DFT results

Task: estimate the r2SCAN+rVV10 result for a CuAu(101) coating on 4H-type SiC(10−10).
Answer: separation between the metal and substrate slabs 1.72 angstrom

Q: What does r2SCAN+rVV10 give for Cu(001) on Ga2O3(100) (β-gallia structure)?
A: The separation between the metal and substrate slabs is 2.23 angstrom.

Q: What does r2SCAN+rVV10 give for a Sn(100) coating on SrO-terminated SrTiO3(001)?
A: The separation between the metal and substrate slabs is 2.80 angstrom.

Task: estimate the r2SCAN+rVV10 result for an Ag(111) coating on MgTiO3(0001).
Answer: separation between the metal and substrate slabs 2.43 angstrom

Task: estimate the r2SCAN+rVV10 result for Ti(0001) on Ni2Si(210) (Co2Si structure).
Answer: separation between the metal and substrate slabs 1.87 angstrom

Q: What does r2SCAN+rVV10 give for an Os(0001) coating on LiGaO2(100)?
A: The separation between the metal and substrate slabs is 2.05 angstrom.

Task: estimate the r2SCAN+rVV10 result for a Tl(0001) coating on YVO4(100).
Answer: separation between the metal and substrate slabs 2.45 angstrom

Task: estimate the r2SCAN+rVV10 result for Pt(001) on ThO2(111) (fluorite structure).
Answer: separation between the metal and substrate slabs 2.03 angstrom

Task: estimate the r2SCAN+rVV10 result for an AgMg(110) coating on NaF(001).
Answer: separation between the metal and substrate slabs 2.49 angstrom

Task: estimate the r2SCAN+rVV10 result for an Ir(001) coating on Ta2O5(111).
Answer: separation between the metal and substrate slabs 1.66 angstrom

Task: estimate the r2SCAN+rVV10 result for Pt(111) on BeO(10−10) (wurtzite structure).
Answer: separation between the metal and substrate slabs 2.32 angstrom

Task: estimate the r2SCAN+rVV10 result for a RuAl(110) coating on baddeleyite-type HfO2(−111).
Answer: separation between the metal and substrate slabs 1.40 angstrom

Q: What does r2SCAN+rVV10 give for a Ru(0001) coating on MgSiN2(010)?
A: The separation between the metal and substrate slabs is 1.85 angstrom.

Task: estimate the r2SCAN+rVV10 result for a Cu(111) coating on YAlO3(001).
Answer: separation between the metal and substrate slabs 1.83 angstrom

Q: What does r2SCAN+rVV10 give for a W(110) coating on Nb2O5(111)?
A: The separation between the metal and substrate slabs is 1.40 angstrom.

Task: estimate the r2SCAN+rVV10 result for a Ru(0001) coating on α-cristobalite-type SiO2(101).
Answer: separation between the metal and substrate slabs 2.27 angstrom

Task: estimate the r2SCAN+rVV10 result for W(110) on MgGa2O4(001) (spinel structure).
Answer: separation between the metal and substrate slabs 2.01 angstrom

Q: What does r2SCAN+rVV10 give for Ag(111) on Al2O3(01−12) (corundum structure)?
A: The separation between the metal and substrate slabs is 2.38 angstrom.

Q: What does r2SCAN+rVV10 give for a Cu(001) coating on rutile-type TiO2(110)?
A: The separation between the metal and substrate slabs is 1.69 angstrom.

Q: What does r2SCAN+rVV10 give for a Co(0001) coating on diamond-type C(001)?
A: The separation between the metal and substrate slabs is 1.63 angstrom.

Task: estimate the r2SCAN+rVV10 result for a Sn(100) coating on HfGeO4(001).
Answer: separation between the metal and substrate slabs 2.88 angstrom

Q: What does r2SCAN+rVV10 give for a Ga(010) coating on Mo2N(001)?
A: The separation between the metal and substrate slabs is 2.18 angstrom.

Q: What does r2SCAN+rVV10 give for Ce(111) on LiF(001) (rock salt structure)?
A: The separation between the metal and substrate slabs is 2.91 angstrom.

Q: What does r2SCAN+rVV10 give for a Ru(0001) coating on BaWO4(101)?
A: The separation between the metal and substrate slabs is 2.30 angstrom.

Task: estimate the r2SCAN+rVV10 result for CuPd(110) on YAlO3(100) (orthorhombic perovskite structure).
Answer: separation between the metal and substrate slabs 2.05 angstrom

Task: estimate the r2SCAN+rVV10 result for Pt3Sn(111) on Si2N2O(010) (sinoite structure).
Answer: separation between the metal and substrate slabs 2.02 angstrom

Q: What does r2SCAN+rVV10 give for an Os(0001) coating on LaScO3(010)?
A: The separation between the metal and substrate slabs is 2.11 angstrom.

Q: What does r2SCAN+rVV10 give for a Sc(0001) coating on IrO2(100) (remark: the interface didn't stay intact)?
A: The separation between the metal and substrate slabs is -3.10 angstrom.

Q: What does r2SCAN+rVV10 give for a Fe(110) coating on Mo2N(101)?
A: The separation between the metal and substrate slabs is 1.45 angstrom.

Q: What does r2SCAN+rVV10 give for a Rh(111) coating on BaO-terminated BaSnO3(001)?
A: The separation between the metal and substrate slabs is 2.62 angstrom.

Q: What does r2SCAN+rVV10 give for Re(0001) on Sc2O3(110) (bixbyite structure)?
A: The separation between the metal and substrate slabs is 1.89 angstrom.

Task: estimate the r2SCAN+rVV10 result for a Ba(110) coating on tetragonal zirconia-type ZrO2(001).
Answer: separation between the metal and substrate slabs 2.04 angstrom